Calculations on a vacancy of Ga next to interstitial H in zinc-blende GaAs (F-43m) (charge 0, spin 1, about Cs symmetry, nucleus: As with 4 Ga at 2.45 to 2.47 Å, 4.04 Å from the atom with the most spin, mean of 2 alike) with DD-PBE0 on HSE06 geometries (remark: the ground state is unsure) yield a ⁷⁵As NQCC of 9.38 MHz and a Voronoi atomic spin population ρ of 0.042 electrons.